First-principles data

| compound | symmetry | system | method | remark | result |
|---|---|---|---|---|---|
| GaS | R-3m | Cr substituting for S, 12.5% Cr | optPBE-vdW | - | computed gap between filled and empty levels 0.000 eV |
| In<sub>7</sub>NiSe<sub>8</sub> | Cm, #8 | pair in the far arrangement | optPBE-vdW | doubtful: the moment doesn't fit the electron count, so bands are partly filled on this k-mesh | computed gap between filled and empty levels 0.000 eV |
| TaAs<sub>2</sub> | C2/m, #12 | neutral point defect Ta<sub>As</sub> (5-fold site), calculated in a cell of 36 atoms | BEEF-vdW | - | computed gap between filled and empty levels 0.000 eV |
| In<sub>3</sub>AlAs<sub>2</sub>Sb<sub>2</sub> | Pm, #6 | point defect Pb<sub>In</sub> (site 3 of 3), 1-in-12 replacement | AM05 | - | computed gap between filled and empty levels 0.000 eV |
| InAsS | P2<sub>1</sub>/m, #11 | point defect P<sub>As</sub>, 1-in-8 replacement | vdW-DF | - | computed gap between filled and empty levels 0.000 eV |
| In<sub>6</sub>AlP<sub>4</sub>As<sub>3</sub> | Cm, #8 | neutral point defect Al<sub>As</sub> (site 1 of 3), calculated in a cell of 42 atoms | PBEsol | - | computed gap between filled and empty levels 0.000 eV |
| SnPt4S3Se7 | P3m1 | As substituting for S (site 2 of 3), 1 in 12 | r2SCAN+rVV10 | - | computed gap between filled and empty levels 0.000 eV |
| Sn<sub>2</sub>GeS<sub>2</sub>Se<sub>4</sub> | P3m1, #156 | neutral point defect F<sub>i</sub>, calculated in a cell of 36 atoms | rVV10 | - | computed gap between filled and empty levels 0.000 eV |
| Bi8Se3 | C2/m | Cl substituting for Se (6-fold site), 1 in 9 | r2SCAN+D4 | - | computed gap between filled and empty levels 0.000 eV |
| stannite Ag2CdGeSe4 | I-42m | Mg substituting for Ag, 1 in 8 | PBEsol | - | computed gap between filled and empty levels 0.000 eV |
| ZrNbSe<sub>4</sub> | - | two-dimensional structure | HSE06 | - | computed gap between filled and empty levels 0.000 eV |
| chalcopyrite CdGeAs<sub>2</sub> | - | point defect Si<sub>Cd</sub>, 1-in-8 replacement | r2SCAN | - | computed gap between filled and empty levels 0.000 eV |
| PbBi<sub>3</sub>Fe<sub>3</sub>TiO<sub>12</sub> | P1, #1 | neutral point defect Vac<sub>O</sub> (site 12 of 12), calculated in a cell of 40 atoms | PBEsol | not the ground state | computed gap between filled and empty levels 0.000 eV |
| B2PSb | R3m | neutral Sb vacancy (site 1 of 2), 32-atom cell | EV93 | - | computed gap between filled and empty levels 0.197 eV |
| Ge3Si11 | Cm | Mg substituting for Si (site 4 of 11), 9.09% Mg | HSE06 | - | computed gap between filled and empty levels 0.000 eV |
| In<sub>8</sub>P<sub>2</sub>As<sub>3</sub>Sb<sub>3</sub> | Cm, #8 | point defect Zn<sub>In</sub> (site 1 of 8), 1-in-24 replacement | HSE06 | - | computed gap between filled and empty levels 0.000 eV |
| pyrite-type PbO<sub>2</sub> | - | - | LDA | - | computed gap between filled and empty levels 0.000 eV |
| Cd<sub>4</sub>ZnS<sub>4</sub>Te | Imm2, #44 | neutral point defect Cd<sub>i</sub>, calculated in a cell of 30 atoms | PBEsol | - | computed gap between filled and empty levels 0.000 eV |
| Ag<sub>2</sub>HgSnS<sub>2</sub>Te<sub>2</sub> | C2, #5 | point defect In<sub>Hg</sub>, 1-in-4 replacement | PBEsol | - | computed gap between filled and empty levels 0.000 eV |
| PdCo<sub>2</sub>Ta<sub>4</sub>Se<sub>12</sub> | - | neutral point defect Ta<sub>Co</sub> in a sheet, calculated in a cell of 38 atoms | PBEsol | doubtful: the moment doesn't fit the electron count, so bands are partly filled on this k-mesh | computed gap between filled and empty levels 0.000 eV |
| CdI2-type SnSe<sub>2</sub> | - | point defect Rh<sub>Sn</sub>, 1-in-9 replacement | optB88-vdW | - | computed gap between filled and empty levels 0.000 eV |
| Cu<sub>4</sub>Hf<sub>3</sub>Sn<sub>4</sub> | I-42m, #121 | neutral point defect Vac<sub>Hf</sub> (site 2 of 2), calculated in a cell of 33 atoms | HSE06 | - | computed gap between filled and empty levels 0.000 eV |
| beta-ZnP<sub>2</sub> | - | point defect Re<sub>Zn</sub> (site 1 of 2), 1-in-8 replacement | r2SCAN+SOC | - | computed gap between filled and empty levels 0.000 eV |
| RbLiZnSe2 | I-4m2 | neutral Zn vacancy, 25-atom cell | HSE06 | - | computed gap between filled and empty levels 0.000 eV; net spin moment of the cell 1.999 μB; largest spin moment on one atom 0.195 μB |